First-principles data

Hg2Zn3SSe4 in R3m, on the lattice of Cd2Zn3SSe4
functional: HSE06
computed band gap: 0.95 eV